DFT results

[r2SCAN] Mg2Ni3As (space group P63/mmc): net magnetization = 0.00 μ_B/atom
[r2SCAN] Zr2Fe15Al2 (space group R-3m): net magnetization = 1.85 μ_B/atom
[r2SCAN+rVV10] VTe2 (space group P-6m2): net magnetization = 0.00 μ_B/atom
[r2SCAN+rVV10] Na4Bi3VSe8 (space group R-3m): net magnetization = 0.12 μ_B/atom